orthorhombic Li$_2$NiO$_2$ (Immm), 300 K; r2SCAN+U; cubic-to-harmonic force ratio in percent at classical thermal displacements 17; four-phonon percentage of the total scattering rate of heat-carrying phonons 6; tunnelling contribution as a percentage of thermal conductivity 1